crystal & symmetry & case & functional & remark & result \\
\hline
ZnInGaO$_{4}$ (IGZO) & R3m, #160 & K at the In position (K$_{\mathrm{In}}$) & r²SCAN with HSE06 band edges & a further charge may be stable & highest stable charge state 0.00 e; lower limit of the stable charge states -2 e \\
methylated amorphous SiO$_{2}$ with 2.8 Si-CH$_{3}$/nm² and 1.4 OH/nm² (model of SiOCH) & - & reaction O-H* + AlMe2(OiPr) → O-AlMe(OiPr)* + CH4 (AlMe2(OiPr) = isopropoxodimethylaluminium), 1.45 nm² cell, gas at 10 Pa & transition-state theory on optB88-vdW//r²SCAN+rVV10 & r2SCAN+rVV10 missed its lab check on sticking probabilities; one patch of a glass that a learned potential made; the slab may have a lower form; with estimated vibrations & log k (base 10, k in s⁻¹) for the surface reaction from the adsorbed state at 250 °C 8.0 \\